dipalladium silicide (Pd$_2$Si) [P$\bar{6}$2m, no. 189], Ir hopping between interstitial positions by r²SCAN (remark: not checked against measurements) → energy of the true interstitial above the lowest form, where it takes a host atom's site 0.31 eV